crystal & case & functional & remark & result \\
\hline
Ge silicate Ge-O scission by H2O2(aq) (cluster model GeF3-OSi(OH)3, no O-O scission) & associative pathway, 3 additional explicit waters, etchant concentration 1 mol/L & ωB97M-V/SMD//B3LYP-D4 & this method missed its lab check; no saddle was found, so a constrained structure stands in for it & TS1 electronic energy relative to the free reactants (Ge-O bond forms) -45.8 kJ/mol \\
aqueous InCl2(H2O)-OIn(OH)2(H2O) + HF + H3O⁺ reaction (In–O cleavage, In2O3 cluster model) & reactants plus 3 explicit H2O, preformed etchant complex conc. 1 M, incoming group attaches to the metal first & ωB97M-V/SMD//B3LYP-D4 & this method missed its lab check; includes the metal's uptake of water; the metal may hold too few waters; forms with a further bridge, which can be much lower, were left out & TS1 electronic energy relative to the free reactants (In-F bond forms) -185.8 kJ/mol; electronic energy, with respect to the isolated reactants, of the intermediate with the bond unbroken and a new group other than H2O bound to the metal centre -220.2 kJ/mol; electronic energy of the indium–oxygen bond cleavage transition state (TS2) referenced to the infinitely separated reactants -174.8 kJ/mol; electronic energy ΔE of the product complex referenced to the free reactants -193.0 kJ/mol \\
F⁻-induced Si–Sn bond scission in the SiGeSn model cluster SiH2(OH)-SnH3 in water & associative pathway, 3 additional explicit waters, etchant concentration 1 mol/L & ωB97M-V/SMD//B3LYP-D4 & this method missed its lab check; no saddle was found, so a constrained structure stands in for it & TS1 electronic energy relative to the free reactants (Si-F bond forms) -29.4 kJ/mol; electronic energy of the silicon–tin bond cleavage transition state (TS2) referenced to the infinitely separated reactants -44.1 kJ/mol \\
aqueous reaction of HCl with GeF3-NH2 (a model cluster for the oxidised surface of germanium nitride) that breaks the Ge–N bond & 3 additional explicit water molecules, 1 M preassociated etchant, associative pathway & ωB97M-V/SMD//B3LYP-D4 & this method missed its lab check; no saddle was found, so a constrained structure stands in for it & TS1 electronic energy relative to the free reactants (Ge-Cl bond forms) -24.5 kJ/mol \\